First-principles data

We ran DFT-HSE06 on gold on the gallium site in wurtzite GaN in #186 (charge -1, spin 1/2, about C3v symmetry, nucleus: N with 3 Ga at 1.88 to 1.90 Å and 1 Au at 2.22 Å, 2.22 Å from the atom with the most spin, mean of 3 alike) and found that its nitrogen-14 hyperfine interaction tensor eigenvalue closest to zero is 0.23 MHz, its ¹⁴N A-tensor eigenvalue of intermediate magnitude is 0.25 MHz, its principal ¹⁴N hyperfine coupling constant of largest magnitude is 9.74 MHz and its core polarisation term of the ¹⁴N isotropic HFCC is -2.93 MHz.
We ran DFT-HSE06 on an oxygen–silicon defect pair (O_N–Si_B) in c-BN (charge +1, spin 1/2, about Cs symmetry, nucleus: N with 4 B at 1.51 to 1.57 Å, 1.51 Å from the atom with the most spin, mean of 2 alike) (remark: this charge is never the stable one) and found that its nitrogen-14 hyperfine interaction tensor eigenvalue closest to zero is 4.09 MHz, its ¹⁴N A-tensor eigenvalue of intermediate magnitude is 4.16 MHz, its principal ¹⁴N hyperfine coupling constant of largest magnitude is 9.40 MHz and its core polarisation term of the ¹⁴N isotropic HFCC is -0.80 MHz.
We ran DFT-HSE06 on a zinc–vacancy defect pair (Zn_Al–v_N) in wurtzite AlN (charge -1, spin 1/2, about Cs symmetry, nucleus: N with 4 Al at 1.87 to 1.89 Å, 1.88 Å from the atom with the most spin) and found that its nitrogen-14 hyperfine interaction tensor eigenvalue closest to zero is 19.5 MHz, its ¹⁴N A-tensor eigenvalue of intermediate magnitude is 19.8 MHz, its principal ¹⁴N hyperfine coupling constant of largest magnitude is 26.3 MHz and its core polarisation term of the ¹⁴N isotropic HFCC is -1.73 MHz.
We ran DFT-HSE06 on a tin–nitrogen defect pair (Sn_Hf–N_i) in monoclinic HfO2 (charge 0, spin 1/2, about C1 symmetry, nucleus: N with 1 O at 1.32 Å, 1 Sn at 2.09 Å and 2 Hf at 2.25 to 2.41 Å, part of the defect and with the most spin) and found that its nitrogen-14 hyperfine interaction tensor eigenvalue closest to zero is -9.12 MHz, its ¹⁴N A-tensor eigenvalue of intermediate magnitude is -11.5 MHz, its principal ¹⁴N hyperfine coupling constant of largest magnitude is 76.4 MHz and its core polarisation term of the ¹⁴N isotropic HFCC is -28.8 MHz.
We ran DFT-HSE06 on C on Si's site next to Ti on Si's site in beta-Si3N4 in P63/m (charge -1, spin 1/2, about Cs symmetry, nucleus: N with 2 Si at 1.67 to 1.68 Å and 1 Ti at 1.93 Å, 1.93 Å from the atom with the most spin, mean of 2 alike) and found that its nitrogen-14 hyperfine interaction tensor eigenvalue closest to zero is -2.82 MHz, its ¹⁴N A-tensor eigenvalue of intermediate magnitude is -3.69 MHz, its principal ¹⁴N hyperfine coupling constant of largest magnitude is -4.84 MHz and its core polarisation term of the ¹⁴N isotropic HFCC is 0.58 MHz.
When a boron–nitrogen defect pair (B_Si–N_O) in orthorhombic Si2N2O in #36 (charge 0, spin 1, about C1 symmetry, nucleus: N with 3 Si at 1.71 to 1.73 Å, 2.79 Å from the atom with the most spin) is calculated with DFT-HSE06, the nitrogen-14 hyperfine interaction tensor eigenvalue closest to zero is 1.40 MHz, the ¹⁴N A-tensor eigenvalue of intermediate magnitude is 1.59 MHz, the principal ¹⁴N hyperfine coupling constant of largest magnitude is 4.98 MHz and the core polarisation term of the ¹⁴N isotropic HFCC is -1.04 MHz.